Calculated properties

GaPt2Mg(11-20) surface (P6_3/mmc, hexagonal), film thickness 10.6 Å
functional: r2SCAN+SOC
WF: 4.66 eV

Sn4AuSb(001) surface (C2/c, monoclinic), film thickness 8.8 Å
functional: PBEsol
WF: 4.18 eV